Computed values

- RaTi2Sb2 (radium titanium antimonide) (No. 139), (0 0 1)-oriented surface: r²SCAN work function Φ 1.26 eV
- Ni13Pt2 (P-1), (021) surface: r²SCAN work function Φ 4.72 eV
- V2Mn2C3 (vanadium manganese carbide) (No. 166), (0001)-oriented surface: r²SCAN work function Φ 4.49 eV
- LiCo2Si (Fm-3m), (210) surface, no spin: r²SCAN work function Φ 3.77 eV
- ScTaB4 (scandium tantalum boride) (No. 71), (1 1 2)-oriented surface: r²SCAN work function Φ 4.22 eV
- tulameenite (FePt2Cu), (1 0 1)-oriented surface: r²SCAN work function Φ 4.57 eV
- V8WGe (P2/m), (001) surface: r²SCAN work function Φ 4.23 eV
- Y7Zn2H10 (yttrium zinc hydride) (No. 139), (1 0 9)-oriented surface: GGA-PBEsol work function Φ 3.23 eV
- Nb4BeSi (niobium beryllium silicide) (No. 124), (1 1 0)-oriented surface: r²SCAN work function Φ 3.68 eV
- intermetallic La2Pd3Pb5 (0 1 0) (No. 36): r²SCAN work function Φ 3.82 eV
- Zr2NI2 (0001) (No. 164): r²SCAN+rVV10 work function Φ 3.59 eV
- Cr6PdGa4 (Cmc21), (010) surface: r²SCAN work function Φ 3.60 eV
- VCoRuSi (P4/nmm), (100) surface: r²SCAN work function Φ 4.60 eV
- SrLa5Ni2N6 (strontium lanthanum nickel nitride) (No. 123), (1 1 0)-oriented surface: r²SCAN work function Φ 2.11 eV
- tricobalt tetraselenide (1 1 1) (No. 15): r²SCAN work function Φ 5.26 eV
- intermetallic Fe7CoRh6 (3-2-12) (No. 148): r²SCAN work function Φ 4.80 eV